DFT results

pristine (100) surface of TiN, reaction [C4H9S]* + TiCl4 → Cl* + [C4H9S]TiCl3 at a full inhibitor layer of butanethiol (bound by BuSH → C4H9S* + ½ H2; 5.6 per nm²), less one molecule per cell,, 1.78 nm² cell, gas at 10 Pa
functional: transition-state theory on optB88-vdW//r²SCAN+rVV10
remark: not checked against measurements; from a constrained structure, not a true saddle; its electronic state is in doubt; the reference layer relaxed to a lower form; with estimated vibrations
log10 of the site-normalized net reaction rate in s⁻¹ at 150 °C, with competing channels neglected: -8.9
log10 of the site-normalized net reaction rate in s⁻¹ at 250 °C, with competing channels neglected: -7.4
log10 of the site-normalized net reaction rate in s⁻¹ at 350 °C, with competing channels neglected: -6.4

4H-SiC [P63mc], interstitial C, net spin 0 μB at charge +2 and 1 μB at charge +1
functional: HSE06 + one-dimensional multiphonon theory
remark: from an extrapolated curve; other routes probably dominate; such values missed their lab check badly, and real capture can be far faster
direct multiphonon-emission cross section for conduction-band electron capture at 300 K, q = +2: 1.3e-22 cm²
direct multiphonon-emission cross section for conduction-band electron capture at 150 K, q = +2: 9.5e-23 cm²
direct multiphonon-emission cross section for conduction-band electron capture at 450 K, q = +2: 4e-22 cm²
electron trapping coefficient at 300 K via direct multiphonon emission, trap charge state +2 prior to capture: 2.5e-15 cm³/s
apparent activation energy for thermally activated electron capture, from σn(T) near 300 K, capture at charge +2: 0.05 eV

SiH3Br adsorbed on the W (110) facet
functional: RPBE//rev-vdW-DF2
remark: the same calculation in rev-vdW-DF2 missed its lab check; some starts fell apart, so it may be short-lived
binding energy to the surface (negative if bound): -2.08 eV
formation energy E_f with respect to gaseous SiH4, HBr and H2: -2.76 eV

unsupported c-HfO2(111) film (P-43m, 5 cation layers), with 4 H2O taken up on each face per 44 Å² cell
functional: r²SCAN+rVV10
remark: not checked against measurements; the film left that phase as it relaxed, and what it became depends on the search; some molecules are loosely bound and turn easily; sensitive to the arrangement of H
⟨d(OH–cation)⟩ for OH shared by 2 cations (lower-vacuum-level surface): 2.25 Å
average partial charge (Bader) on OH attached to 2 cations on the face where the vacuum level is lower: -0.71 e
mean Bader charge of H2O bound to no cations (at the face with the lower vacuum level): -0.01 e
mean bond length of H2O with 1 nearest-neighbour cation at the face of lower vacuum energy: 2.31 Å
mean Bader charge on H2O coordinated to 1 cation on the lower-vacuum-level side: 0.01 e

the gas-phase dissociation Te(SiMe3)Cl → Te(SiMe3) + Cl
functional: CCSD(T)//ωB97X-D3(BJ)
remark: not checked against measurements
0 K bond dissociation energy: 2.56 eV

amorphous InGaZnO4 film surface with an areal OH density of 6.9/nm², reaction O-H* + Ru(EtCp)2 → O-Ru(EtCp)* + EtCpH (Ru(EtCp)2 = bis(ethylcyclopentadienyl)ruthenium) at a full inhibitor layer of butanethiol (bound by BuSH + OH* → C4H9S* + H2O; 5.2 per nm²), less one molecule per cell,, 1.16 nm² cell
functional: optB88-vdW//r²SCAN+rVV10
remark: not checked against measurements; a higher saddle may lie on the way; a lower path may exist; a spectator ligand has slipped on or left its metal; one patch of a glass that a learned potential made; the reference layer relaxed to a lower form; the slab has a lower form
ETS relative to the separated reactants: 3.02 eV
activation barrier from the adsorbed state: 4.00 eV
inhibitor-induced shift in transition-state energy (inhibited minus uninhibited surface, each at its best site): 2.70 eV

decomposition of adsorbed AlH2(CH3) to adsorbed AlH2 and adsorbed CH3 on Al/Ir-terminated IrAl(110)
functional: rev-vdW-DF2
remark: this method missed its lab check; the barrier may be far too high, as the path may not begin at the reactant's lowest pose
transition-state energy referenced to the vapour-phase reactant: -2.42 eV

non-crystalline In–Ga–Zn oxide with [In]:[Ga]:[Zn] = 2:1:2, O atom (bonded to 3 In at 2.07 to 2.20 Å), defect-free, quenched sample 1
functional: r²SCAN with semicore states
remark: such values missed their lab check; a learned potential made the glass
nuclear quadrupole coupling constant C_Q of ¹⁷O: 4.27 MHz